## ZnPd5P in P4/mmm, sulfur replacing phosphorus, 1 out of 4
r²SCAN results
substitution energy: 0.94 eV

## tetragonal rutile SnO2, palladium replacing tin, doped with 6.25% palladium
DD-RSH-CAM results
theoretical largest energy gap near the Fermi level: 4.672 eV
theoretical highest occupied to lowest unoccupied eigenvalue gap: 4.672 eV
expt.: undoped SnO2 (rutile, P42/mnm): band gap = 3.54 eV (298 K, direct)